Simulation summary

Formula & Space group & System & Functional & Remark & Electron effective mass [m₀] \\
\hline
CsCl-type CsBr & - & -2.4% biaxial strain in the (110) plane & r2SCAN & - & 0.33 \\
YGaO$_{3}$ & No. 99 & - & LDA & - & 0.33 \\
RbCaClBr2 & Cmcm & - & PBEsol & doubtful & 0.75 \\
SrAgTeCl & No. 129 & - & PBEsol & - & 0.21 \\